Relaxed structures from a DFT study of Y at the Σ7 (321)[-111] symmetric tilt grain boundary in bcc Mo

They can include metastable forms and reference structures, such as a clean host or a free molecule. Learned potentials proposed many of the starting structures, and made any amorphous part.

A periodic cell (Mo149Y), relaxed in r2SCAN with the first 20 atoms held:
150
Lattice="7.2764 6.8065 0 -6.3669 6.8065 0 0 0 25.7458" pbc="T T T"
Mo -0.894 1.156 0.536
Mo -4.533 7.961 0.536
Mo -1.804 7.962 0.536
Mo 0.925 7.962 0.536
Mo 3.654 7.962 0.536
Mo -1.869 3.673 0.943
Mo 0.859 3.672 0.943
Mo 3.588 3.673 0.943
Mo -0.05 10.479 0.943
Mo 2.678 10.479 0.943
Mo 0.036 1.312 23.963
Mo -3.602 8.119 23.963
Mo -0.873 8.119 23.963
Mo 1.855 8.119 23.963
Mo 4.584 8.119 23.963
Mo -2.767 5.698 24.999
Mo -0.039 5.698 24.999
Mo 2.69 5.698 24.999
Mo 5.419 5.698 24.999
Mo 1.78 12.504 24.999
Mo -5.47 5.986 2.035
Mo -2.741 5.987 2.037
Mo -0.012 5.987 2.037
Mo 2.717 5.986 2.037
Mo 5.445 5.987 2.038
Mo -0.015 1.666 2.894
Mo -3.654 8.472 2.893
Mo -0.924 8.472 2.892
Mo 1.805 8.471 2.893
Mo 4.533 8.472 2.894
Mo -3.645 4.05 3.627
Mo -0.916 4.05 3.627
Mo 1.812 4.05 3.628
Mo -1.826 10.857 3.627
Mo 0.903 10.857 3.628
Mo -4.573 6.477 4.53
Mo -1.843 6.476 4.528
Mo 0.886 6.477 4.528
Mo 3.615 6.477 4.529
Mo 6.343 6.477 4.529
Mo -1.844 2.109 5.362
Mo 0.885 2.108 5.359
Mo -2.751 8.914 5.36
Mo -0.02 8.913 5.357
Mo 2.707 8.915 5.361
Mo -2.74 4.52 6.18
Mo -0.011 4.521 6.184
Mo 2.716 4.521 6.182
Mo -0.923 11.329 6.18
Mo 1.806 11.326 6.178
Mo -0.02 0.153 7.038
Mo -3.657 6.957 7.033
Mo -0.923 6.955 7.031
Mo 1.808 6.955 7.035
Mo 4.53 6.958 7.039
Mo -0.926 2.575 7.896
Mo 1.808 2.573 7.9
Mo -1.827 9.378 7.885
Mo 0.896 9.379 7.889
Mo 3.62 9.382 7.898
Mo -4.564 4.983 8.688
Mo -1.831 4.985 8.691
Mo 0.9 4.991 8.699
Mo 3.628 4.989 8.697
Mo -0.011 11.792 8.693
Mo -5.475 7.429 9.545
Mo -2.73 7.423 9.53
Mo 0.013 7.427 9.531
Mo 2.719 7.444 9.554
Mo 5.443 7.438 9.554
Mo 2.716 3.008 10.431
Mo -2.729 3.04 10.486
Mo -0.005 3.022 10.477
Mo -0.92 9.821 10.454
Mo 1.804 9.832 10.482
Mo -3.692 5.405 11.099
Mo -0.938 5.43 11.113
Mo 1.808 5.412 11.134
Mo 4.52 5.434 11.113
Mo 0.862 12.22 11.113
Mo -1.786 7.784 12.004
Mo -4.55 7.861 12.043
Mo -0.889 1.112 12.085
Mo 0.913 7.93 12.093
Mo 3.664 7.943 12.086
Mo -2.77 5.715 13.43
Mo -0.022 5.737 13.435
Mo 5.439 5.838 13.448
Mo 1.786 12.58 13.435
Mo 2.685 5.952 13.458
Y -2.729 10.089 13.503
Mo -1.781 3.198 13.796
Mo 0.747 3.222 13.751
Mo 0.205 10.015 13.768
Mo 2.733 10.016 13.751
Mo -4.542 7.707 14.918
Mo 0.904 7.704 14.95
Mo 6.382 7.699 14.948
Mo -1.794 7.63 14.952
Mo 3.661 7.736 14.964
Mo -3.64 5.174 15.781
Mo -0.909 5.192 15.784
Mo 1.832 5.189 15.793
Mo 4.563 5.2 15.799
Mo 0.917 11.979 15.783
Mo -0.001 2.793 16.525
Mo 2.719 2.788 16.533
Mo -0.919 9.597 16.529
Mo 1.816 9.602 16.538
Mo 4.549 9.61 16.528
Mo 5.474 7.147 17.427
Mo -5.444 7.151 17.42
Mo -2.712 7.154 17.422
Mo 0.02 7.157 17.441
Mo 2.74 7.162 17.436
Mo -1.807 4.712 18.26
Mo 0.919 4.715 18.258
Mo 3.652 4.708 18.262
Mo 0.019 11.51 18.263
Mo 2.744 11.514 18.262
Mo -0.902 2.286 19.079
Mo 1.829 2.282 19.066
Mo -1.812 9.09 19.076
Mo 0.914 9.09 19.081
Mo 3.647 9.088 19.081
Mo -3.63 6.643 19.93
Mo -0.902 6.639 19.937
Mo 1.83 6.638 19.939
Mo 4.558 6.639 19.935
Mo 0.92 13.449 19.931
Mo -2.717 4.204 20.801
Mo 0.013 4.2 20.797
Mo 2.741 4.202 20.797
Mo -0.897 11.01 20.801
Mo 1.832 11.011 20.801
Mo 0.913 1.79 21.583
Mo -2.727 8.598 21.579
Mo 0.003 8.598 21.582
Mo 2.733 8.597 21.582
Mo 5.462 8.597 21.58
Mo -4.548 6.118 22.44
Mo -1.819 6.117 22.438
Mo 0.91 6.116 22.441
Mo 3.638 6.117 22.44
Mo 6.367 6.117 22.441
Mo -0.919 3.734 23.409
Mo 1.81 3.733 23.41
Mo -1.829 10.54 23.41
Mo 0.901 10.541 23.41
Mo 3.629 10.54 23.41

A periodic cell (Mo149Y), relaxed in r2SCAN with the first 20 atoms held:
150
Lattice="7.2764 6.8065 0 -6.3669 6.8065 0 0 0 25.7458" pbc="T T T"
Mo -0.894 1.156 0.536
Mo -4.533 7.961 0.536
Mo -1.804 7.962 0.536
Mo 0.925 7.962 0.536
Mo 3.654 7.962 0.536
Mo -1.869 3.673 0.943
Mo 0.859 3.672 0.943
Mo 3.588 3.673 0.943
Mo -0.05 10.479 0.943
Mo 2.678 10.479 0.943
Mo 0.036 1.312 23.963
Mo -3.602 8.119 23.963
Mo -0.873 8.119 23.963
Mo 1.855 8.119 23.963
Mo 4.584 8.119 23.963
Mo -2.767 5.698 24.999
Mo -0.039 5.698 24.999
Mo 2.69 5.698 24.999
Mo 5.419 5.698 24.999
Mo 1.78 12.504 24.999
Mo -5.478 6.019 2.04
Mo -2.75 6.018 2.042
Mo -0.019 6.016 2.037
Mo 2.71 6.018 2.04
Mo 5.439 6.018 2.039
Mo -0.025 1.72 2.886
Mo -3.666 8.527 2.892
Mo -0.936 8.525 2.887
Mo 1.794 8.526 2.887
Mo 4.524 8.527 2.887
Mo -3.654 4.109 3.627
Mo -0.924 4.106 3.631
Mo 1.803 4.11 3.634
Mo -1.833 10.916 3.628
Mo 0.895 10.915 3.627
Mo -4.584 6.557 4.531
Mo -1.855 6.554 4.524
Mo 0.874 6.552 4.523
Mo 3.604 6.553 4.525
Mo 6.333 6.557 4.529
Mo -1.849 2.2 5.362
Mo 0.882 2.199 5.375
Mo -2.763 9.005 5.363
Mo -0.037 9.005 5.361
Mo 2.698 9.003 5.359
Mo -2.756 4.624 6.179
Mo -0.029 4.629 6.184
Mo 2.704 4.622 6.177
Mo -0.93 11.426 6.173
Mo 1.797 11.428 6.174
Mo -0.032 0.261 7.039
Mo -3.67 7.071 7.037
Mo -0.942 7.075 7.025
Mo 1.786 7.078 7.025
Mo 4.519 7.065 7.033
Mo -0.94 2.695 7.902
Mo 1.774 2.698 7.901
Mo -1.863 9.508 7.915
Mo 0.876 9.506 7.886
Mo 3.61 9.511 7.902
Mo -4.575 5.102 8.677
Mo -1.848 5.124 8.674
Mo 0.883 5.115 8.663
Mo 3.622 5.136 8.656
Mo -0.014 11.915 8.668
Mo -2.739 7.542 9.545
Mo -0.035 7.611 9.526
Mo 2.712 7.628 9.526
Mo 5.443 7.592 9.539
Mo -5.471 7.595 9.566
Mo -2.711 3.151 10.537
Mo -0.805 9.946 10.543
Mo 1.8 9.961 10.537
Mo -0.128 3.164 10.584
Y 2.71 3.216 10.86
Mo 4.515 5.651 11.023
Mo 1.733 5.773 11.048
Mo -3.694 5.552 11.061
Mo -0.973 5.6 11.061
Mo 0.851 12.382 11.054
Mo -0.907 1.123 12.148
Mo 3.689 7.969 12.147
Mo -1.746 7.889 12.165
Mo 0.962 7.945 12.158
Mo -4.583 7.79 12.253
Mo -2.724 5.536 13.391
Mo 0.019 5.512 13.364
Mo 2.736 5.548 13.376
Mo 5.428 5.551 13.372
Mo 1.801 12.384 13.381
Mo 0.941 3.049 13.915
Mo -1.782 3.071 13.891
Mo 0.022 9.887 13.913
Mo 2.759 9.879 13.876
Mo -2.69 9.854 13.967
Mo -1.8 7.506 14.933
Mo 0.921 7.527 14.915
Mo 3.646 7.533 14.911
Mo 6.38 7.525 14.92
Mo -4.52 7.51 14.976
Mo -3.625 5.048 15.775
Mo -0.886 5.055 15.771
Mo 1.837 5.058 15.773
Mo 4.565 5.062 15.775
Mo 0.92 11.86 15.775
Mo 0.009 2.661 16.533
Mo 2.743 2.662 16.55
Mo -0.892 9.467 16.542
Mo 1.828 9.469 16.529
Mo 4.556 9.468 16.526
Mo -5.434 7.04 17.428
Mo -2.695 7.037 17.432
Mo 0.03 7.038 17.422
Mo 2.753 7.043 17.417
Mo 5.479 7.042 17.416
Mo -1.795 4.604 18.258
Mo 0.933 4.605 18.259
Mo 3.664 4.608 18.259
Mo 0.023 11.412 18.259
Mo 2.752 11.412 18.258
Mo -0.898 2.191 19.075
Mo 1.834 2.193 19.078
Mo -1.803 8.998 19.081
Mo 0.925 8.999 19.077
Mo 3.651 8.998 19.074
Mo -3.621 6.561 19.934
Mo -0.89 6.561 19.934
Mo 1.836 6.563 19.93
Mo 4.563 6.563 19.93
Mo 0.923 13.37 19.932
Mo -2.712 4.143 20.802
Mo 0.017 4.143 20.802
Mo 2.746 4.143 20.803
Mo -0.893 10.949 20.803
Mo 1.836 10.949 20.801
Mo 0.918 1.737 21.578
Mo -2.719 8.543 21.578
Mo 0.01 8.542 21.578
Mo 2.738 8.543 21.577
Mo 5.465 8.543 21.577
Mo -4.546 6.083 22.445
Mo -1.817 6.083 22.444
Mo 0.912 6.083 22.445
Mo 3.639 6.084 22.443
Mo 6.369 6.084 22.442
Mo -0.914 3.715 23.416
Mo 1.815 3.716 23.415
Mo -1.823 10.523 23.416
Mo 0.905 10.523 23.415
Mo 3.634 10.523 23.414

A periodic cell (Mo149Y), relaxed in r2SCAN with the first 20 atoms held:
150
Lattice="7.2764 6.8065 0 -6.3669 6.8065 0 0 0 25.7458" pbc="T T T"
Mo -0.894 1.156 0.536
Mo -4.533 7.961 0.536
Mo -1.804 7.962 0.536
Mo 0.925 7.962 0.536
Mo 3.654 7.962 0.536
Mo -1.869 3.673 0.943
Mo 0.859 3.672 0.943
Mo 3.588 3.673 0.943
Mo -0.05 10.479 0.943
Mo 2.678 10.479 0.943
Mo 0.036 1.312 23.963
Mo -3.602 8.119 23.963
Mo -0.873 8.119 23.963
Mo 1.855 8.119 23.963
Mo 4.584 8.119 23.963
Mo -2.767 5.698 24.999
Mo -0.039 5.698 24.999
Mo 2.69 5.698 24.999
Mo 5.419 5.698 24.999
Mo 1.78 12.504 24.999
Mo -5.47 6.003 2.034
Mo -2.739 6 2.031
Mo -0.013 6.001 2.034
Mo 2.716 6.001 2.034
Mo 5.445 6.003 2.035
Mo -0.017 1.692 2.887
Mo -3.656 8.497 2.889
Mo -0.928 8.497 2.885
Mo 1.803 8.497 2.885
Mo 4.532 8.497 2.887
Mo -3.645 4.079 3.623
Mo -0.916 4.075 3.626
Mo 1.812 4.078 3.622
Mo -1.826 10.884 3.621
Mo 0.903 10.883 3.621
Mo -4.572 6.512 4.516
Mo -1.846 6.513 4.523
Mo 0.886 6.513 4.518
Mo 3.615 6.514 4.519
Mo 6.343 6.514 4.52
Mo -0.02 8.956 5.348
Mo 2.713 8.956 5.348
Mo 0.887 2.144 5.363
Mo -1.842 2.151 5.354
Mo -2.754 8.955 5.357
Mo -2.74 4.572 6.176
Mo -0.013 4.57 6.173
Mo 2.716 4.569 6.167
Mo -0.92 11.373 6.166
Mo 1.81 11.379 6.173
Mo -0.014 0.212 7.025
Mo -3.649 7.011 7.037
Mo -0.915 7.009 7.018
Mo 1.809 7.012 7.02
Mo 4.538 7.01 7.026
Mo -0.931 2.641 7.901
Mo 1.788 2.647 7.891
Mo -1.838 9.439 7.87
Mo 0.916 9.43 7.862
Mo 3.628 9.438 7.894
Mo -4.56 5.037 8.678
Mo -1.827 5.049 8.678
Mo 0.907 5.054 8.671
Mo 3.622 5.057 8.667
Mo -0.012 11.841 8.673
Mo -5.478 7.502 9.531
Mo -2.754 7.509 9.492
Mo 0.01 7.514 9.522
Mo 2.739 7.509 9.532
Mo 5.45 7.509 9.549
Mo -0.838 9.959 10.332
Mo -2.726 3.087 10.52
Mo -0.011 3.106 10.484
Mo 2.7 3.087 10.459
Mo 1.86 9.909 10.487
Mo -3.678 5.522 11.076
Mo -0.938 5.472 11.074
Mo 1.78 5.499 11.083
Mo 4.5 5.484 11.085
Mo 0.864 12.299 11.077
Mo -0.85 1.118 12.103
Mo -4.644 7.921 12.099
Mo 3.68 7.923 12.113
Mo 1.135 7.968 12.134
Y -1.726 8.051 12.218
Mo -2.761 5.559 13.421
Mo -0.03 5.622 13.412
Mo 2.694 5.656 13.427
Mo 5.439 5.676 13.409
Mo 1.811 12.468 13.4
Mo -1.807 3.114 13.838
Mo 0.908 3.153 13.868
Mo 2.733 9.959 13.884
Mo 0.045 10.009 13.952
Mo -2.758 10.081 14.069
Mo -4.534 7.607 14.915
Mo 0.863 7.618 14.923
Mo 3.615 7.617 14.929
Mo 6.361 7.606 14.919
Mo -1.834 7.588 15.044
Mo -3.645 5.104 15.793
Mo -0.909 5.11 15.792
Mo 1.798 5.147 15.808
Mo 4.542 5.146 15.809
Mo 0.908 11.926 15.781
Mo -0.016 2.727 16.522
Mo 1.808 9.531 16.549
Mo 4.535 9.53 16.533
Mo 2.702 2.748 16.55
Mo -0.91 9.548 16.58
Mo -5.449 7.104 17.424
Mo -2.721 7.099 17.431
Mo 2.728 7.108 17.433
Mo 5.466 7.103 17.424
Mo 0.016 7.102 17.451
Mo -1.812 4.653 18.269
Mo 0.911 4.658 18.275
Mo 3.639 4.666 18.277
Mo 0.009 11.47 18.271
Mo 2.738 11.468 18.267
Mo -0.913 2.237 19.081
Mo 1.814 2.235 19.084
Mo -1.823 9.049 19.091
Mo 0.912 9.049 19.095
Mo 3.638 9.046 19.086
Mo -3.637 6.601 19.946
Mo -0.909 6.603 19.941
Mo 1.823 6.604 19.946
Mo 4.552 6.605 19.939
Mo 0.913 13.409 19.938
Mo -2.721 4.173 20.808
Mo 0.005 4.174 20.81
Mo 2.734 4.175 20.811
Mo -0.904 10.982 20.81
Mo 1.825 10.981 20.809
Mo 0.909 1.766 21.582
Mo -2.728 8.572 21.586
Mo 0 8.572 21.587
Mo 2.73 8.571 21.585
Mo 5.458 8.57 21.582
Mo -4.55 6.102 22.443
Mo -1.822 6.099 22.448
Mo 0.904 6.101 22.446
Mo 3.636 6.101 22.447
Mo 6.364 6.102 22.445
Mo -0.919 3.724 23.416
Mo 1.81 3.726 23.415
Mo -1.827 10.532 23.418
Mo 0.902 10.533 23.416
Mo 3.629 10.531 23.415

A periodic cell (Mo149Y), relaxed in r2SCAN with the first 20 atoms held:
150
Lattice="7.2764 6.8065 0 -6.3669 6.8065 0 0 0 25.7458" pbc="T T T"
Mo -0.894 1.156 0.536
Mo -4.533 7.961 0.536
Mo -1.804 7.962 0.536
Mo 0.925 7.962 0.536
Mo 3.654 7.962 0.536
Mo -1.869 3.673 0.943
Mo 0.859 3.672 0.943
Mo 3.588 3.673 0.943
Mo -0.05 10.479 0.943
Mo 2.678 10.479 0.943
Mo 0.036 1.312 23.963
Mo -3.602 8.119 23.963
Mo -0.873 8.119 23.963
Mo 1.855 8.119 23.963
Mo 4.584 8.119 23.963
Mo -2.767 5.698 24.999
Mo -0.039 5.698 24.999
Mo 2.69 5.698 24.999
Mo 5.419 5.698 24.999
Mo 1.78 12.504 24.999
Mo -5.472 5.979 2.041
Mo -2.742 5.977 2.039
Mo -0.014 5.978 2.039
Mo 2.714 5.979 2.04
Mo 5.442 5.977 2.039
Mo -0.017 1.651 2.897
Mo -3.655 8.458 2.896
Mo -0.925 8.457 2.896
Mo 1.803 8.458 2.898
Mo 4.53 8.458 2.897
Mo -3.647 4.033 3.63
Mo -0.918 4.033 3.629
Mo 1.811 4.033 3.629
Mo -1.827 10.839 3.63
Mo 0.901 10.84 3.63
Mo -4.574 6.455 4.532
Mo -1.845 6.455 4.532
Mo 0.882 6.455 4.534
Mo 3.61 6.456 4.534
Mo 6.338 6.456 4.533
Mo -1.847 2.084 5.368
Mo 0.884 2.082 5.365
Mo -2.752 8.887 5.364
Mo -0.024 8.888 5.365
Mo 2.702 8.89 5.367
Mo -2.744 4.492 6.188
Mo -0.016 4.494 6.188
Mo 2.71 4.492 6.185
Mo -0.931 11.298 6.183
Mo 1.801 11.298 6.184
Mo -0.026 0.116 7.036
Mo -3.658 6.922 7.036
Mo -0.925 6.923 7.042
Mo 1.799 6.924 7.045
Mo 4.522 6.924 7.041
Mo -0.934 2.537 7.902
Mo 1.796 2.536 7.898
Mo -1.838 9.34 7.898
Mo 0.889 9.341 7.901
Mo 3.611 9.345 7.906
Mo -4.567 4.946 8.696
Mo -1.833 4.947 8.704
Mo 0.893 4.948 8.707
Mo 3.613 4.948 8.705
Mo -0.023 11.752 8.696
Mo -5.472 7.386 9.534
Mo -2.726 7.378 9.535
Mo 5.435 7.397 9.547
Mo -0.002 7.385 9.561
Mo 2.713 7.393 9.564
Mo -2.759 2.986 10.488
Mo -0.036 2.977 10.486
Mo 2.698 2.974 10.46
Mo -0.923 9.786 10.473
Mo 1.791 9.797 10.507
Mo -3.675 5.37 11.113
Mo -0.93 5.358 11.143
Mo 4.498 5.37 11.12
Mo 0.851 12.178 11.094
Mo 1.789 5.351 11.159
Mo -4.555 7.811 12.001
Mo -0.923 1.025 12.055
Mo 3.642 7.849 12.094
Mo -1.813 7.854 12.072
Mo 0.925 7.857 12.1
Mo -2.736 10.054 13.155
Mo 0.889 3.224 13.359
Mo -2.765 5.718 13.427
Mo 5.428 5.713 13.443
Mo 1.778 12.522 13.427
Mo 2.704 5.724 13.493
Mo -0.043 5.756 13.462
Mo -1.784 3.21 13.637
Mo 0.017 9.998 13.681
Mo 2.756 9.987 13.732
Mo -4.588 7.645 14.767
Mo -1.76 7.687 14.898
Mo 0.959 7.713 14.927
Mo 3.683 7.747 14.906
Mo 6.381 7.732 14.873
Mo -3.632 5.176 15.762
Mo -0.921 5.191 15.776
Mo 4.601 5.253 15.801
Mo 1.761 5.373 15.815
Mo 0.931 12 15.771
Y 2.743 2.867 16.252
Mo -0.091 2.826 16.478
Mo -0.803 9.618 16.531
Mo 1.817 9.619 16.514
Mo 4.573 9.623 16.507
Mo -2.697 7.14 17.409
Mo -5.43 7.185 17.385
Mo 0.008 7.199 17.446
Mo 2.762 7.211 17.44
Mo 5.496 7.183 17.41
Mo 2.745 11.53 18.247
Mo -1.812 4.747 18.254
Mo 0.921 4.737 18.257
Mo 3.677 4.774 18.276
Mo 0.035 11.543 18.26
Mo -0.899 2.3 19.072
Mo 1.815 2.303 19.084
Mo -1.819 9.12 19.064
Mo 0.925 9.112 19.094
Mo 3.655 9.117 19.069
Mo -3.627 6.661 19.924
Mo -0.9 6.663 19.938
Mo 1.829 6.669 19.94
Mo 4.564 6.653 19.927
Mo 0.923 13.462 19.921
Mo -2.716 4.222 20.791
Mo 0.007 4.228 20.792
Mo 2.742 4.22 20.797
Mo -0.89 11.025 20.802
Mo 1.838 11.027 20.796
Mo 0.921 1.806 21.564
Mo -2.723 8.612 21.58
Mo 0.002 8.613 21.581
Mo 2.741 8.608 21.582
Mo 5.469 8.614 21.577
Mo -4.545 6.13 22.431
Mo -1.82 6.127 22.438
Mo 0.91 6.125 22.439
Mo 3.642 6.126 22.437
Mo 6.37 6.13 22.432
Mo -0.917 3.736 23.397
Mo 1.811 3.74 23.398
Mo -1.826 10.547 23.406
Mo 0.903 10.547 23.407
Mo 3.63 10.546 23.406

A periodic cell (Mo149Y), relaxed in r2SCAN with the first 20 atoms held:
150
Lattice="7.2764 6.8065 0 -6.3669 6.8065 0 0 0 25.7458" pbc="T T T"
Mo -0.894 1.156 0.536
Mo -4.533 7.961 0.536
Mo -1.804 7.962 0.536
Mo 0.925 7.962 0.536
Mo 3.654 7.962 0.536
Mo -1.869 3.673 0.943
Mo 0.859 3.672 0.943
Mo 3.588 3.673 0.943
Mo -0.05 10.479 0.943
Mo 2.678 10.479 0.943
Mo 0.036 1.312 23.963
Mo -3.602 8.119 23.963
Mo -0.873 8.119 23.963
Mo 1.855 8.119 23.963
Mo 4.584 8.119 23.963
Mo -2.767 5.698 24.999
Mo -0.039 5.698 24.999
Mo 2.69 5.698 24.999
Mo 5.419 5.698 24.999
Mo 1.78 12.504 24.999
Mo -5.472 5.997 2.038
Mo -2.745 5.997 2.041
Mo -0.015 5.996 2.037
Mo 2.712 5.997 2.039
Mo 5.441 5.996 2.038
Mo -0.02 1.682 2.894
Mo -3.658 8.49 2.893
Mo -0.928 8.489 2.891
Mo 1.801 8.489 2.892
Mo 4.528 8.489 2.893
Mo -3.649 4.068 3.63
Mo -0.92 4.068 3.628
Mo 1.809 4.069 3.628
Mo -1.829 10.875 3.628
Mo 0.9 10.875 3.628
Mo -4.578 6.502 4.532
Mo -1.847 6.501 4.526
Mo 0.88 6.502 4.528
Mo 3.61 6.502 4.529
Mo 6.337 6.502 4.53
Mo -1.849 2.135 5.366
Mo 0.878 2.136 5.363
Mo -2.757 8.943 5.359
Mo -0.026 8.943 5.362
Mo 2.702 8.942 5.364
Mo -2.748 4.551 6.178
Mo -0.019 4.552 6.18
Mo 2.71 4.553 6.181
Mo -0.929 11.361 6.179
Mo 1.796 11.359 6.177
Mo -0.027 0.19 7.038
Mo -3.664 6.995 7.028
Mo -0.932 6.993 7.034
Mo 1.803 6.993 7.033
Mo 4.526 6.995 7.042
Mo -0.937 2.615 7.908
Mo 1.794 2.614 7.899
Mo -1.841 9.421 7.896
Mo 0.889 9.418 7.899
Mo 3.612 9.418 7.909
Mo -4.572 5.023 8.676
Mo -1.841 5.02 8.682
Mo 0.893 5.027 8.685
Mo 3.623 5.03 8.688
Mo -0.02 11.832 8.69
Mo -5.479 7.496 9.547
Mo -2.744 7.487 9.536
Mo 0.008 7.479 9.524
Mo 2.717 7.485 9.558
Mo 5.44 7.492 9.56
Mo -2.743 3.066 10.529
Mo -0.005 3.062 10.52
Mo 2.706 3.078 10.487
Mo -0.923 9.876 10.473
Mo 1.795 9.863 10.516
Mo -3.718 5.466 11.051
Mo -0.95 5.474 11.064
Mo 1.782 5.47 11.083
Mo 4.509 5.462 11.099
Mo 0.854 12.273 11.088
Mo -1.813 7.884 11.942
Mo -0.872 1.114 12.114
Mo -4.494 7.91 12.11
Mo 0.892 7.906 12.125
Mo 3.648 7.916 12.113
Mo -2.799 5.524 13.326
Mo -0.004 5.61 13.393
Mo 2.714 5.698 13.409
Mo 5.448 5.758 13.43
Mo 1.784 12.506 13.406
Mo 0.119 10.027 13.698
Mo -2.76 10.167 13.65
Mo -1.776 3.112 13.827
Mo 0.938 3.16 13.8
Mo 2.772 9.941 13.757
Y -1.757 7.731 14.765
Mo -4.618 7.647 14.92
Mo 1.047 7.644 14.934
Mo 3.65 7.645 14.947
Mo 6.407 7.652 14.953
Mo -3.626 5.141 15.754
Mo -0.885 5.109 15.772
Mo 1.835 5.144 15.785
Mo 4.565 5.146 15.774
Mo 0.928 11.943 15.767
Mo -0.007 2.776 16.534
Mo 2.714 2.763 16.515
Mo 1.833 9.574 16.522
Mo 4.542 9.559 16.525
Mo -0.865 9.616 16.584
Mo -5.439 7.111 17.429
Mo 0.024 7.128 17.42
Mo 2.762 7.116 17.443
Mo 5.484 7.119 17.427
Mo -2.729 7.112 17.458
Mo 0.014 11.471 18.25
Mo -1.8 4.681 18.256
Mo 0.932 4.681 18.261
Mo 3.651 4.685 18.26
Mo 2.743 11.478 18.255
Mo -0.902 2.263 19.073
Mo 1.819 2.267 19.077
Mo -1.812 9.062 19.079
Mo 0.929 9.059 19.086
Mo 3.649 9.064 19.075
Mo -3.617 6.618 19.919
Mo -0.889 6.617 19.938
Mo 1.832 6.619 19.934
Mo 4.566 6.614 19.936
Mo 0.927 13.428 19.935
Mo -2.714 4.188 20.795
Mo 0.013 4.185 20.802
Mo 2.743 4.182 20.801
Mo -0.894 10.99 20.799
Mo 1.835 10.997 20.794
Mo 0.918 1.767 21.573
Mo -2.724 8.58 21.575
Mo 0.008 8.582 21.58
Mo 2.738 8.581 21.581
Mo 5.464 8.582 21.582
Mo -4.546 6.105 22.445
Mo -1.819 6.109 22.436
Mo 0.913 6.105 22.443
Mo 3.641 6.107 22.44
Mo 6.369 6.105 22.442
Mo -0.916 3.728 23.405
Mo 1.814 3.728 23.411
Mo -1.825 10.534 23.413
Mo 0.902 10.534 23.412
Mo 3.63 10.536 23.41
